Simulation summary

type-II clathrate Ge (space group Fd-3m), Al on Ge's site, site 96g at 0.07 0.07 0.37, in the growth that favours it most / r2SCAN with HSE06 band edges / formation energy in the 0 charge state with the Fermi level at the valence band maximum: 1.15 eV / formation energy in the -1 charge state with the Fermi level at the valence band maximum: 1.40 eV
zinc-blende gallium arsenide, interstitial O (O_i) / DD-RSH-CAM (remark: further charges may be stable) / (0/2−) transition level above the valence band: 1.30 eV / (0/2−) transition level below the conduction band: 0.23 eV
hexagonal tungsten disulfide (space group P-6m2), F incorporated on the S sublattice (FS), 2h position, fractional coordinates 1/3, 2/3, 0.08 / r2SCAN+rVV10 with HSE06 band edges / zero-phonon line for electron capture in charge state +1: 0.93 eV / dFC (electron capture, initial charge state +1): 0.39 eV / mean phonon energy of the q → q − 1 electron-capture transition with q = +1: 24 meV / S (Huang–Rhys, lower bound) for e⁻ capture at q = +1: 15.9 / classical barrier height Eb for radiationless electron capture at defect charge +1: 0.19 eV / luminescence peak if a centre of charge +1 captures an electron radiatively: 0.54 eV
orthorhombic LaYSe3(100) slab (space group Pnma), Se-terminated, with Se and La beneath / r2SCAN+rVV10 / isotropic part of the surface stress tensor (positive for tension): 1.8 N/m
tetragonal BaCdSbF(101) slab (space group P4/nmm), Sb-terminated, with CdF beneath, from the bulk band edges / HSE06 / EA: 3.53 eV
hexagonal YPtIn(11-21) slab (space group P-62m), terminated by 2 Pt, with 2 Y beneath / r²SCAN / work function: 3.68 eV
orthorhombic ZnNi4O5(105) slab (space group Immm), ZnNi4O5-terminated, with ZnNi4O5 beneath / r2SCAN+U / specific surface energy: 1.07 J/m2
Cu2MoS4 (space group P-42m), interstitial S, in the growth that favours it most / r2SCAN+rVV10 with HSE06 band edges / formation energy in the -1 charge state with the Fermi level at the valence band maximum: 3.43 eV
wurtz-stannite Ag2CdSiS4, V_Ag migration, ion charge: 1, path: the easiest / HSE06 on a learned potential's paths / activation energy for migration: 0.51 eV
monoclinic AgSnF5(100) slab (space group C2/c), F-terminated, with F and AgSnF beneath, from the bulk band edges / r²SCAN / EA: 6.00 eV
orthorhombic C8H6Cl2O4 (space group Pnma), F incorporated on the O sublattice (FO), 4c site (0.36, 0.25, 0.57), in equilibrium with the host's decomposition products / r2SCAN+rVV10 with HSE06 band edges (remark: further charges may be stable) / defect formation energy at mid-gap: 0.58 eV
cubic ordered Mg0.75Cd0.25Te (space group P-43m), Cd on the Te site (CdTe) / r2SCAN+rVV10 with HSE06 band edges / number of unpaired electrons in the +2 charge state: 0.00 / number of unpaired electrons in the +1 charge state: 1 / number of unpaired electrons in the 0 charge state: 0.00 / number of unpaired electrons in the -1 charge state: 1
rhombohedral Bi6ZrO12(10-11) slab (space group R-3), O-terminated, with BiO beneath / r²SCAN / isotropic part of the surface stress tensor (positive for tension): -1.8 N/m
HgCdO2 (space group R-3m), (11-20) surface, ending in HgCdO2 over HgCdO2, from the bulk band edges / r²SCAN / EA: 4.44 eV
Ti3Mn2In (space group P4/mmm), (101) surface, ending in half a plane of TiIn over Ti / r²SCAN / specific surface energy: 2.15 J/m2
Sn(Se1−xOx)2 (x = 0.0305) (space group P-3m1), random-alloy phase / r2SCAN+rVV10 / ΔEf: -0.47 eV/atom
pyrochlore lanthanum stannate, neutral O vacancy (VO), 48f (0.42, 0.12, 0.12), under oxygen-rich growth conditions / r²SCAN / formation energy without structural relaxation: 5.23 eV / change in total magnetic moment: 0.0 μB
RbPt2S3 (space group R-3m), Cl on S's site / r2SCAN with HSE06 band edges / PL band width W(300 K) for hole capture by the 0 state: 0.39 eV
monoclinic KAgHfTe2Se (space group P2_1/m), Se on the Te site (SeTe), Wyck. 2e, frac. coords 0.41 0.25 0.63, defect's lowest-energy growth limit / r2SCAN+rVV10 with HSE06 band edges / defect formation energy at mid-gap: 0.00 eV
AcNpN3 (space group R-3c), neutral Np vacancy, Np-rich / r²SCAN / E_f: 9.22 eV
cubic Ag3AuSe2 (space group I4_132), Au on the Ag site (AuAg), optimal growth conditions for forming the defect / r2SCAN with HSE06 band edges / defect formation energy at mid-gap: 0.51 eV
NiSeO4 (space group Cmcm), (112) surface, ending in O over O, from the bulk band edges / r2SCAN+U / EA: 5.22 eV
trigonal SrZn2Sb2 (space group P-3m1), Al incorporated on the Zn sublattice (AlZn), optimal growth conditions for forming the defect / r2SCAN+rVV10 with HSE06 band edges / defect formation energy at mid-gap: 0.36 eV
orthorhombic perovskite lanthanum indate, interstitial H (H_i), optimal growth conditions for forming the defect / r2SCAN with HSE06 band edges / defect formation energy at mid-gap: 0.61 eV